First-principles data

formula	symmetry	theory	largest local spin magnetic moment μ_spin [μB]
H6VO3F3	R3m	HSE	1.538
magnesium manganese selenide (MgMn5Se6)	P-62m	r²SCAN	4.492